Simulation summary

Crystal; Symmetry; Method; Distance to the next valence band [eV]
lanthanum silver tin selenide (La3AgSnSe7); P63; r2SCAN+rVV10; 0.02
tritellurium dichloride; P21/c; r2SCAN+rVV10; 0.00
trigonal cesium antimony chloride; P-3m1; r2SCAN+rVV10; 1.95
barium silver scandium telluride (BaAgScTe3); P21/m; r2SCAN+rVV10; 0.11
Ag2HgSeCl2; Cmc21; r2SCAN+rVV10; 0.14
Ac(BH4)3; Fm-3c; r2SCAN meta-GGA; 0.00
CsSeS; P-1; r2SCAN+rVV10; 0.73
zinc beryllium sulfide (ZnBeS2); R3m; r2SCAN meta-GGA; 0.00
ordered Rb0.75Na0.25F; I4/mmm; r2SCAN meta-GGA; 0.00
Rb5IO6; C2/m; r2SCAN meta-GGA; 0.01
KLiSiP2; C2/m; r2SCAN meta-GGA; 0.51
K2Mg2Ge2O7; P-31m; r2SCAN meta-GGA; 0.00
Rb2Zn3GeP4; C222; r2SCAN meta-GGA; 0.00
lithium calcium bismuth selenide (LiCa2BiSe4); P2/m; r2SCAN+rVV10; 0.00
strontium stannate; R-3; r2SCAN meta-GGA; 0.01
Ba2AlNbO6; R-3m; r2SCAN meta-GGA; 0.15